Compound; Case; Functional; Remark; ¹¹⁹Sn isotropic hyperfine parameter [MHz]; A_dip(¹¹⁹Sn) (A∥ = A_iso + 2A_dip) [MHz]
rutile stannic oxide; Mg incorporated on the Sn sublattice (Mg_Sn), charge -1, spin 1/2, about Cs symmetry, nucleus: Sn with 6 O at 2.01 to 2.08 Å, 4.66 Å from the atom with the most spin; HSE06; the isotropic part lacks core polarization; 17.0; 0.34